formula, symmetry, functional, remark, compression modulus [GPa]
Au3NbTe4, P-43m, PET-MAD-S 1.6+D3(BJ) (machine-learned potential), -, 38
CaIr2Al3, P4/mmm, HSE06, -, 128
TaZnPtNi, I-4m2, PBEsol, -, 224
BaCaAuSb, F-43m, PBEsol, -, 43
SrBe2P2, I4/mmm, PBEsol, -, 75
Zn5STe4, R3m, Stillinger-Weber (force field), -, 69
TiMoSi2C4, P3m1, PET-OMat-S (machine-learned potential), -, 182
Mg2Zn4Se5Te, P3m1, PET-OMat-S (machine-learned potential), -, 48
Sr2Nb2O7, C2/m, r2SCAN, -, 81
K4AuHCl2, P2/m, MACE-MPA-0 (machine-learned potential), -, 15
Zr3GeO8, C2/m, PET-MAD-S 1.6 (machine-learned potential), -, 213
SnVAsO6, P312, PBEsol, not the ground state, 156
Zn2SnGeN4, I-4, PBEsol, -, 163
Al2Ga3N5, Imm2, PET-OMAD-S (machine-learned potential), -, 186
KNaLiAsS4, I-4, LDA, -, 31
Na2In2S3Se, C2, PET-MAD-S 1.6 (machine-learned potential), -, 31